{"formula": "rubidium hydrogen sulfide", "sg": "#160", "case": "neutral missing Rb atom (V_Rb), 36-atom cell, from the pure elements", "xc": "optPBE-vdW", "remark": "doubtful: it includes the strain energy of another functional's geometry", "formation energy [eV]": 3.68}
{"formula": "ordered ScSn0.5Ge0.5SbTe4", "sg": "#6", "xc": "r2SCAN+rVV10", "mean electron effective mass [electron masses]": 0.30}
{"formula": "Pb4SnSe2Te3", "sg": "Cm", "case": "(010) surface, 4.4 Å film", "xc": "HSE06 hybrid DFT", "calculated smallest direct gap [eV]": 1.847}
{"formula": "titanium disilicide", "sg": "#153", "case": "Pb on the Ti site (Pb_Ti), 1 in 9", "xc": "HSE06 hybrid DFT", "density of states within about 0.4 eV of the Fermi level [states/eV per atom]": 0.292}
{"formula": "Ti3GeO8", "sg": "P-4m2", "case": "Ta substituting for Ti (site 1 of 2), 1 in 12", "xc": "r2SCAN meta-GGA", "remark": "doubtful: the moment doesn't fit the electron count, so bands are partly filled on this k-mesh", "net spin moment of the cell [μB]": 0.555, "largest spin moment on one atom [μB]": 0.070}
{"formula": "Pt2NiCu5", "sg": "#55", "case": "neutral missing Cu atom (V_Cu) (site 2 of 3), 32-atom cell, from the pure elements", "xc": "HSE06 hybrid DFT", "remark": "doubtful: it includes the strain energy of another functional's geometry", "formation energy [eV]": 1.29}
{"formula": "CaLa2Zn", "sg": "#71", "case": "neutral missing Ca atom (V_Ca), 36-atom cell", "xc": "DFT (PBEsol)", "mean outward shift of the defect site's first shell of neighbours [Å]": -0.089, "largest shift of a host atom [Å]": 0.560}
{"formula": "tellurium(VI) oxide", "sg": "#182", "case": "Ta on the Te site (Ta_Te), 1 in 12", "xc": "HSE06 hybrid DFT", "net spin moment of the cell [μB]": 1, "largest spin moment on one atom [μB]": 0.120}
{"formula": "RbTlS", "sg": "#156", "case": "(11-20) facet, 8.6 Å film", "xc": "r2SCAN meta-GGA", "ionization potential [eV]": 3.62}
{"formula": "Ag2CuAl4", "sg": "#44", "case": "(010) facet, 5.8 Å film", "xc": "PET-OMAD-S (machine-learned potential)", "remark": "doubtful: the cell's symmetry or starting geometry may have kept it from a lower structure", "surface energy [J/m²]": 1.14}
{"formula": "ordered Hf0.5Zr0.5Ag", "sg": "#99", "case": "(110) facet, 12.1 Å film", "xc": "r2SCAN meta-GGA", "mean distance to the nearest neighbour [Å]": 2.854, "distance between the film's outermost nuclei [Å]": 9.888, "shortest distance between two atoms [Å]": 2.774}
{"formula": "Be3ZnTe2S2", "sg": "#35", "xc": "r2SCAN meta-GGA", "bulk modulus [GPa]": 71}
{"formula": "Zn6S5Se", "sg": "#8", "case": "I on the S site (I_S) (site 3 of 5), 1 in 15", "xc": "r2SCAN+rVV10", "calculated widest gap near the Fermi level [eV]": 1.900, "calculated gap between filled and empty levels [eV]": 0.000}
{"formula": "Ba2V3O9", "sg": "#4", "case": "Se on the O site (Se_O) (site 9 of 9), 1 in 18", "xc": "DFT (PBEsol)", "net spin moment of the cell [μB]": 2, "largest spin moment on one atom [μB]": 0.706}
{"formula": "TaNb3Ti2C6", "sg": "C2/m", "case": "(110) surface, 8.9 Å film", "xc": "r2SCAN meta-GGA", "work function [eV]": 3.58}
{"formula": "LaGa4Al", "sg": "#63", "case": "(110) facet, 4.3 Å film", "xc": "DFT (PBEsol)", "surface energy [J/m²]": 0.89}
{"formula": "CaBiSbO6", "sg": "#149", "xc": "DFT (PBEsol)", "mean electron effective mass [electron masses]": 0.40}
{"formula": "Rh5GaS8", "sg": "#22", "case": "neutral Ga antisite on the Rh site (Ga_Rh) (6-fold site), 28-atom cell, from the pure elements", "xc": "SevenNet-0 (machine-learned potential)", "remark": "doubtful", "formation energy [eV]": -0.36}
{"formula": "CrRh3", "sg": "#187", "case": "(11-20) facet, 4.0 Å film", "xc": "HSE06 hybrid DFT", "work function [eV]": 4.07}
{"formula": "Co3Pt13", "sg": "Amm2", "case": "neutral Pt-on-Co antisite (next to 2 Co and 10 Pt), 32-atom cell", "xc": "r2SCAN meta-GGA", "density of states within about 0.4 eV of the Fermi level [states/eV per atom]": 1.102, "spin polarisation near the Fermi level [%]": -28.58, "net spin moment of the cell [μB]": 20.97, "largest spin moment on one atom [μB]": 2.366}
{"formula": "MoPtNi2", "sg": "Pnma", "xc": "vdW-DF2", "density of states within about 0.4 eV of the Fermi level [states/eV per atom]": 0.816}
{"formula": "Zr2Fe3Rh", "sg": "P63/mmc", "case": "neutral Fe vacancy, 36-atom cell, from the pure elements", "xc": "r2SCAN meta-GGA", "remark": "doubtful", "formation energy [eV]": -1.18}
{"formula": "HfNbS2Te2", "sg": "#8", "xc": "r2SCAN+D3(BJ)", "lattice constant a [Å]": 14.00, "lattice constant b [Å]": 3.639, "lattice constant c [Å]": 6.319, "density [g/cm³]": 6.580, "mean distance to the nearest neighbour [Å]": 2.596, "mean distance from S to its 3 nearest neighbours [Å]": 2.488}
{"formula": "BaNiSb", "sg": "#198", "xc": "MACE-MPA-0 (machine-learned potential)", "volume [Å³ per atom]": 27.9}